DFT results

crystal & space group & theory & remark & energy of mixing ΔE$_{mix}$ (reference states: LaPbO$_{2}$Br and LaCdO$_{2}$Br, both in space group I4mm) [meV/atom] \\
\hline
La$_{2}$CdPbO$_{4}$Br$_{2}$ & Amm2, no. 38 & SG4 & doubtful: it includes the strain energy of another functional's geometry & -3.177 \\